Compound & Space group & System & Theory & Remark & Result \\
\hline
zinc-blende GeSi & F-43m & interstitial H, ordered model, charge +1 & DFT (PBEsol) & rough, as an atom is too loosely held to be harmonic & bond-stretching force constant k between H and its nearest Si neighbor 7.4 eV/Å²; bond-stretching force constant k between H and its nearest Ge neighbor 4.1 eV/Å²; k_stretch(H–Ge) for the 2nd–4th closest Ge atoms to H 0.5 eV/Å²; k_stretch(H–Si) for the 2nd–4th closest Si atoms to H 0.5 eV/Å² \\
surface reaction AlH3Cl(ads) + RuCl3(ads) → RuHCl3(ads) + AlH2Cl(ads) on Ru(0001) & - & - & r²SCAN+rVV10//rev-vdW-DF2 & the same calculation in rev-vdW-DF2 missed its lab check; only an estimate, as no saddle converged & activation energy relative to the separately adsorbed reactants 0.51 eV \\
second intermediate in the cleavage of the Zr–O bond of the ZrO2 cluster model Zr(OH)3-OZr(OH)3 by HF2⁻ in aqueous solution & - & 3 further explicit waters, etchant at 1 mol/L, a path on which the metal first binds the new group; at this point: with the bond whole and a new group other than water on the metal & B3LYP-D4/C-PCM & - & interatomic distance r(Zr-O) for the bond to the departing group 2.025 Å \\
the reaction Ti(C2H4)Br3* → TiBr3* + C2H4* on Al-terminated Al3Ti(110) & - & - & optB88-vdW//rev-vdW-DF2 & the same calculation in rev-vdW-DF2 missed its lab check & activation energy (Ea) relative to the adsorbed reactant state 0.50 eV \\
Si substituting for Co at the coincidence interface of Si-terminated CoSi2(111) with Ru(0001) & - & substituting for Co 1.4 Å from the interface plane, one antisite atom per 0.86 nm², matched at 7:13 surface cells, rotated by 5.2°, Ru strained by 2% and 2% & r2SCAN meta-GGA & not checked against measurements; an idealized interface, with no sites tried inside the Ru & E_seg vs. substitutional solute in bulk CoSi2 (E_seg < 0: segregation favored) 0.01 eV \\
amorphous indium gallium zinc oxide with an atomic ratio of In:Ga:Zn = 4:1:1 & - & In atom (bonded to 6 O at 2.07 to 2.55 Å), defect-free, quenched sample 4 & r2SCAN meta-GGA & such values missed their lab check, which had only other elements; a learned potential made the glass & quadrupole coupling constant C_Q of ¹¹⁵In -186 MHz; quadrupolar asymmetry parameter ηQ 0.17 \\
A-lanthana & - & substitutional carbon on the oxygen site, charge -1, spin 1/2, on the O site with 6 La at a mean 2.73 Å, about D3d symmetry, nucleus: O with 4 La at 2.35 to 2.43 Å, 5.07 Å from the atom with the most spin, mean of 6 alike & HSE06 hybrid DFT & - & ¹⁷O principal hyperfine coupling constant (smallest in magnitude) -2.13 MHz; intermediate-magnitude principal value of the ¹⁷O hyperfine tensor -2.15 MHz; largest-magnitude principal value of the ¹⁷O hyperfine tensor -4.84 MHz; core correction A1c to the ¹⁷O Fermi-contact hyperfine coupling 0.65 MHz \\
BN & F-43m & H on N's site, charge -2, H relaxed off the site, like an interstitial beside a vacancy, no free-carrier scattering & HSE06 (partly with r²SCAN force constants) + T-matrix and Boltzmann transport & the same calculation in r2SCAN missed its lab check on dopants that give free carriers; the defect's scattering is probably a little low; from a small supercell, whose images affect the defect strongly & critical defect concentration for a 10% drop in κL at 300 K 5e+18 cm^-3; critical defect concentration for a 50% drop in κL at 300 K 6.5e+19 cm^-3 \\
single hafnium atom substituted into the iridium lattice 4.4 Å beneath the (111) face & - & - & BEEF-vdW on rescaled rev-vdW-DF2 geometries & the same calculation in rev-vdW-DF2 missed its lab check on pure metals & formation energy of substitutional Hf on the Ir site (referenced to the elemental solids) -2.44 eV \\
TiO2 (anatase, 16 f.u. cell, 1 Ce in place of Ti) & - & stress-free, space group C2, the ideal anatase cell's axes a ≤ b & PBEsol on r²SCAN+rVV10 geometries & not checked against measurements & ⟨Z*aa⟩ of O -3.22 e; average Born dynamical charge of O along b -3.22 e; average c-axis Born charge of oxygen -2.83 e \\
free pair of neutral hafnium atoms & - & lowest electronic state found, relative to the separate atoms & scalar-relativistic LDA & not checked against measurements & pair potential V(r) at r = 0.9 Å 425.4 eV; pair potential V(r) at r = 1 Å 250.6 eV \\
wz-CoO(0001) with 5.7 bridging OH nm⁻², as a model of the native oxide on cobalt & - & 3-hexyne adsorbed, 1.40 nm² cell & transition-state theory on HSE06-D3(BJ)//r²SCAN+rVV10 & not checked against measurements & activation energy for molecular desorption from the Arrhenius equation at 250 °C 0.61 eV; log10 k_des (k_des in s⁻¹) for desorption of the intact molecule at 150 °C 9.5; log10 k_des (k_des in s⁻¹) for desorption of the intact molecule at 250 °C 10.9; log10 k_des (k_des in s⁻¹) for desorption of the intact molecule at 350 °C 11.9; log10 k_des (k_des in s⁻¹) for desorption of the intact molecule at 450 °C 12.5 \\
SiCl4 adsorption on Ni-terminated δ-Ni2Si(100), axes ordered b < a < c & - & - & RPBE//rev-vdW-DF2 & the same calculation in rev-vdW-DF2 missed its lab check & adsorption energy E_ads (negative = bound) 0.09 eV; formation energy w.r.t. HCl(g) + SiH4(g) + H2(g) -2.66 eV \\
surface reaction C5H5* + O* → cyclo[CCHCHCHCH]* + OH* over Co(0001) & - & - & harmonic transition-state theory on RPBE//rev-vdW-DF2 & - & common logarithm of the rate constant of the forward reaction in s⁻¹ per site, at 200 °C and unit coverages -0.8; common logarithm of the rate constant of the forward reaction in s⁻¹ per site, at 300 °C and unit coverages 1.6; common logarithm of the rate constant of the forward reaction in s⁻¹ per site, at 400 °C and unit coverages 3.3; log10 kb (s⁻¹ per site, unit coverages) at 300 °C 9.2 \\
hexagonal gallium nitride (GaN) & P63mc, No. 186 & wurtzite structure, under a constant hydrostatic pressure of 8 GPa, in tension along [2-1-10], other stresses relaxed, stress and strain counted from the hydrostatic state & RPBE & - & σ_true (tension, ε = 15%) 29.8 GPa; σ_true (tension, ε = 17.5%) 32.2 GPa; σ_true (tension, ε = 20%) 33.9 GPa; σ_true (tension, ε = 22.5%) 34.6 GPa; σ_true (tension, ε = 25%) 34.4 GPa \\
trigonal lanthanum aluminum silicide LaAlSi2 & P-3m1, No. 164 & r2SCAN structure & r2SCAN meta-GGA & - & vF (Fermi-surface average) 6.96 ×10⁵ m/s \\
electron ionization of gaseous SnF2(NH2)2 with neutral loss of SnF2(NH2) to leave NH2⁺ and 2 free electrons & - & - & r²SCAN-D4//ωB97X-D3(BJ) & not checked against measurements & 0 K thermochemical threshold energy 13.85 eV \\
hexagonal molybdenum disilicide & - & aluminum in an interstitial position & r2SCAN meta-GGA & the spin is unsure; a lower state may be missing; the guest may have taken a host atom's site & no. of unpaired electrons for defect charge +3 0.0; no. of unpaired electrons for defect charge +2 1; no. of unpaired electrons for defect charge +1 0.0; Al site-projected magnetic moment inside the PAW augmentation sphere, defect charge +2 0.00 Bohr magnetons \\
amorphous Ga2O3 (a-Ga2O3) & - & O atom (neighbours Ga at 1.87 Å (which has 4 O), Ga at 1.91 Å (4 O), Ga at 1.93 Å (5 O); 2.3 Å from the defect) at an O vacancy (charge +2; the missing O was bonded to 3 Ga; nearest metals Ga at 2.0 Å, Ga at 2.1 Å, Ga at 2.7 Å, Ga at 3.0 Å and Ga at 3.0 Å), 1 eV broadening, energy scale calibrated to ZnO's measured peak & r²SCAN with a full core hole & such values missed their lab check; a learned potential made the glass & oxygen K-edge photoabsorption onset (defined by σ reaching 0.25 Mb) 533.03 eV; center of gravity of the O K-edge absorption from 528 to 548 eV 538.70 eV; O K-edge XANES peak energy (peak 1 of 2) 534.3 eV; energy of the 2nd of 2 maxima in the oxygen K-edge X-ray absorption spectrum 537.3 eV \\
Si-F cleavage by NH3(aq) in Si(OH)3-F & - & 3 further explicit waters, etchant at 1 mol/L, associative path & LC-ωPBE-D3(BJ)/SMD//B3LYP-D4 & this method missed its lab check & activation free energy at 25 °C (largest rise from the reactants or any earlier minimum) 70.7 kJ/mol; log10 of the reaction rate per bond in 1/s from the Eyring equation at 25 °C with 1 M etchant 0.4 \\
reaction cyclo[CH(SiCl2)CHCHCHCH]* → cyclo[CH(SiCl)CHCHCHCH]* + Cl* on Si-terminated TiSi(210) (axes b < c < a) & - & - & RPBE//rev-vdW-DF2 & not checked against measurements & ΔrE for separately adsorbed species -0.20 eV \\
amorphous phase of InGaZnO4 (3 K/ps quench) & - & O atom (bonded to 2 In, 1 Ga and 1 Zn; 3.57 Å from the defect) at an O vacancy holding two H (charge +2; as one H on metal and a hydroxyl; the missing O was bonded to 1 In, 1 Ga and 1 Zn; nearest metals In at 2.0 Å, Ga at 2.0 Å, Zn at 2.5 Å, Zn at 2.9 Å and Ga at 2.9 Å) & r2SCAN meta-GGA & not checked against measurements; a learned potential made the glass; without the cell's charged background, about 0.2 eV higher per unit of positive charge; with the core hole its sign may differ & O 1s binding energy shift in the initial-state approximation, relative to the O mean in the pristine film 0.09 eV; ΔEB(O 1s, initial state) with respect to the same site in the defect-free cell -0.10 eV \\
amorphous TiO2 with 4.1×10¹⁴ OH/cm² & - & (1,3-cyclohexadiene)(p-cymene)ruthenium adsorbed, 1.46 nm² cell & r²SCAN+rVV10 & one patch of a glass that a learned potential made & supercell dipole moment change due to adsorption, positive when the positive end points to the vacuum 0.29 e Å; zero-point energy correction to the adsorption energy 0.04 eV; harmonic adsorption entropy at 250 °C and 1 bar -205 J/(mol K) \\
densified a-SiO2 & - & reaction Si-O + H2O → Si-OH + H-O of one molecule with one Si-O bond, at one 1.64 Å bond picked for a low product, with the attacked Si bonded to 4 O, and the leaving O to 2 Si at an angle of 123° to the bond & r²SCAN on r²SCAN+rVV10 geometries & barely checked against measurements; the glass is a bond-switching model; probably about 0.2 eV too low, to judge by coupled cluster on molecules & transition-state energy relative to the gas-phase molecule and pristine glass 1.08 eV; activation energy Ea from the lowest-energy pre-reaction state at the bond 0.92 eV \\
polar orthorhombic (Pca21) HfO2 with Ce on 12.5% of the cation sites, with the dopants filling adjacent cation planes in turn, normal to the polar phase's a axis & - & stress-free, Hf28Ce4O64 cell & DFT (PBEsol) & not checked against measurements & mean high-frequency relative permittivity 5.50 \\
(0001) surface of β-Si3N4 covered with NH2 (6.0 nm⁻²) and NH (6.0 nm⁻²) & - & reaction N-SiH2I* + H → N-SiH2* + HI (ligand's removal by a hydrogen atom; following N-H* + SiH2I2 → N-SiH2I* + HI; the grafted Si is bonded to one NH of the surface), 1.50 nm² cell & r²SCAN+rVV10 & not checked against measurements & ΔE_rxn (separated reactants → separated products) 0.27 eV; reaction energy ΔEr before product desorption, referenced to the separated reactants 0.00 eV; energy cost of releasing the product molecule from the surface into the gas phase 0.27 eV \\
the reaction Al(acac)(CH3)2* → Al(acac)(CH3)* + CH3* on Mo(321) & - & acac: acetylacetonate & RPBE//rev-vdW-DF2 & a stray imaginary mode, so a lower structure may lie near; the barrier may be far too high, as the path may not begin at the reactant's lowest pose; no saddle was found on the path & proposed-path barrier height above the adsorbed initial state 1.23 eV; peak energy of the proposed reaction pathway with respect to the gaseous reactant -0.23 eV \\
asymmetric 40.5° grain boundary (5 -14 3)/(-5 -13 6) (Σ23) in bcc Nb & - & - & DFT (PBEsol) & not checked against measurements; may depend on the cell's size & grain boundary energy 1.26 J m⁻² \\
Si-doped polar orthorhombic HfO2 (Pca2₁) with Si on 6.25% of cation sites & - & (001) film at 0% biaxial strain, one quasi-random Hf30Si2O64 cell, uniform polarization reversal with oxygen crossing the cation planes, through Pbcm & DFT (PBEsol) & the same calculation in r2SCAN+rVV10 missed its lab check; real films switch at far lower fields & homogeneous-switching coercive field from the path's steepest slope, forward 20.8 MV/cm; backward-switching intrinsic Ec, from the steepest gradient of the energy–polarization path 20.8 MV/cm \\
cubic tantalum (Ta) & Im-3m, No. 229 & in shear on (110) along [1-10], other stresses relaxed & r2SCAN meta-GGA & - & change in volume when sheared to 11.2% strain 0.4 %; change in volume when sheared to 11.8% strain 0.4 %; change in volume when sheared to 14% strain 0.6 % \\
the Al adatom on Y-terminated C15 Al2Y(100) & - & ideal cut, lowest-energy termination & RPBE & the same calculation in r2SCAN missed its lab check on pure metals' adatoms; this ideal face wouldn't be stable in equilibrium & diffusion barrier along the slower of two orthogonal surface directions 0.88 eV; activation energy of diffusion, formation plus migration (along the slower of two perpendicular surface axes, stoichiometric crystal at 300 °C) 1.04 eV; diffusion barrier along the faster of two orthogonal surface directions 0.68 eV; activation energy of diffusion, formation plus migration (along the faster of two perpendicular surface axes, stoichiometric crystal at 300 °C) 0.84 eV \\
HBr(ads) on Mo3Si(110) with Si termination & - & - & RPBE//rev-vdW-DF2 & the same calculation in rev-vdW-DF2 missed its lab check; some starts fell apart, so it may be short-lived & adsorption energy E_ads (negative = bound) 0.09 eV \\